{"formula": "La4Sb2AsN2", "sg": "C2/m, #12", "xc": "r2SCAN+rVV10", "Sb 5p orbital occupancy per atom": 3.6, "normalized first moment of the occupied Sb 5p projected density of states about E_F [eV]": -1.85, "As 4s orbital occupancy per atom": 1.5, "normalized first moment of the occupied As 4s projected density of states about E_F [eV]": -9.20, "As 4p orbital occupancy per atom": 3.8, "normalized first moment of the occupied As 4p projected density of states about E_F [eV]": -1.20}
{"formula": "SrLaMn2O6", "sg": "I-42m, #121", "xc": "r2SCAN+U", "abs(C_Q) for La [MHz]": 37.3, "maximum lanthanum nuclear quadrupole resonance (NQR) frequency [MHz]": 7.99, "electric field gradient (EFG) V_zz at manganese nuclei [×10²¹ V/m²]": -0.21, "(V_xx − V_yy)/V_zz at the Mn site": 0.00, "abs(C_Q) for Mn [MHz]": 1.71, "maximum manganese nuclear quadrupole resonance (NQR) frequency [MHz]": 0.512}
{"formula": "SrZn2In", "sg": "Pmma, #51", "xc": "r²SCAN", "interband contribution to ε_2 at 0.5 eV": 30, "interband contribution to ε_2 at 0.75 eV": 18, "interband contribution to ε_2 at 1 eV": 23, "interband contribution to ε_2 at 1.25 eV": 27, "interband contribution to ε_2 at 1.5 eV": 25, "interband contribution to ε_2 at 2 eV": 20}
{"formula": "Heusler LuNi2Sn", "xc": "r²SCAN", "stiffness coefficient c11 [GPa]": 188, "stiffness coefficient c12 [GPa]": 105, "stiffness coefficient c44 [GPa]": 49.4}
{"formula": "Sc3PtAg2", "sg": "Cmmm, #65", "xc": "r²SCAN", "shortest Sc–Pt bond length [Å]": 2.79, "shortest Sc–Ag bond length [Å]": 2.89}
{"formula": "VNiRuRh", "sg": "Pmmm, #47", "xc": "r²SCAN", "electric field gradient (EFG) V_zz at rhodium nuclei [×10²¹ V/m²]": 3.99, "(V_xx − V_yy)/V_zz at the Rh site": 0.18}
{"formula": "SrSeO4", "sg": "Cmce, #64", "xc": "r²SCAN", "energy separation between the two highest valence bands [eV]": 0.00}
{"formula": "PtCu4Zn5", "sg": "P4/mmm, #123", "xc": "r²SCAN", "interband contribution to ε_2 at 0.5 eV": 85, "interband contribution to ε_2 at 0.75 eV": 34, "interband contribution to ε_2 at 1 eV": 17, "interband contribution to ε_2 at 1.25 eV": 13, "interband contribution to ε_2 at 1.5 eV": 12, "interband contribution to ε_2 at 2 eV": 5.0}
{"formula": "EuBi2O6", "sg": "P-31m, #162", "xc": "r²SCAN", "V/N [Å3/atom]": 15.4}
{"formula": "Li8Bi2Po", "sg": "Immm, #71", "xc": "HSE06", "theoretical energy gap [eV]": 1.12}
{"formula": "C3H6ClN3", "sg": "P21/c, #14", "xc": "r2SCAN+rVV10", "hole mass along an axis tilted 14° from [101] [m_0]": 4.8, "hole mass along an axis tilted 12° from [10−1] [m_0]": 7.6, "b-axis hole effective mass [m_0]": 9.3}
{"formula": "Cs3AsTe3", "sg": "C2/m", "xc": "r2SCAN+rVV10", "hole mass along an axis tilted 18° from [101] [m_0]": 0.61, "b-axis hole effective mass [m_0]": 1.3, "hole mass along an axis tilted 15° from [10−1] [m_0]": 24}
{"formula": "LiSn", "sg": "P2/m", "xc": "r²SCAN", "Sn 5s orbital occupancy per atom": 1.6, "normalized first moment of the occupied Sn 5s projected density of states about E_F [eV]": -7.13, "Sn 5p orbital occupancy per atom": 3.0, "normalized first moment of the occupied Sn 5p projected density of states about E_F [eV]": -2.65}
{"formula": "C24H26N4O4", "sg": "P-1, #2", "xc": "HSE06", "theoretical energy gap [eV]": 3.32}
{"formula": "Hf3Zr4Co2", "sg": "C2/m, #12", "xc": "r²SCAN", "V/N [Å3/atom]": 20.6}
{"formula": "FeRhIr6", "sg": "P4/mmm", "xc": "r²SCAN", "electric field gradient (EFG) V_zz at iron nuclei [×10²¹ V/m²]": -0.56, "(V_xx − V_yy)/V_zz at the Fe site": 0.72}